Computed values

With r²SCAN+rVV10, we obtain for AgTe3 (I4/mmm) a states at the Fermi level of 0.41 per eV per atom.
Calculations on the bismuth chromium sulfide BiCrS2 (R-3m, #166) with r2SCAN meta-GGA yield a states at the Fermi level of 0.13 per eV per atom.
Calculations on Hf3TiIn4 intermetallic (Pmna, #53) with r2SCAN meta-GGA yield a states at the Fermi level of 0.70 per eV per atom.
Calculations on KHg6 intermetallic (Pnma, #62) with r2SCAN meta-GGA yield a states at the Fermi level of 0.28 per eV per atom.
With r2SCAN meta-GGA, we obtain for V2Fe3Ru3 (R3m) a states at the Fermi level of 0.22 per eV per atom.
Calculations on Ti4GaC2Sb (P-6m2, #187) with r2SCAN meta-GGA yield a states at the Fermi level of 0.37 per eV per atom.
With r²SCAN+rVV10, we obtain for the barium ruthenium zinc nitride Ba2RuZnN (P4/mmm, #123) a states at the Fermi level of 0.51 per eV per atom.
With r²SCAN+rVV10, we obtain for HfSnBi intermetallic (P4/nmm, #129) a states at the Fermi level of 0.42 per eV per atom.
With r2SCAN meta-GGA, we obtain for the silver rhodium selenide AgRh5Se8 (F-43m, #216) a states at the Fermi level of 0.42 per eV per atom.
With r2SCAN meta-GGA, we obtain for Sc5PdCu4 intermetallic (P4/mmm, #123) a states at the Fermi level of 0.62 per eV per atom.
Calculations on TaPdPtCu intermetallic (I-4m2, #119) with r2SCAN meta-GGA yield a states at the Fermi level of 0.37 per eV per atom.
Calculations on RhP (Pnma) with r2SCAN meta-GGA yield a states at the Fermi level of 0.41 per eV per atom.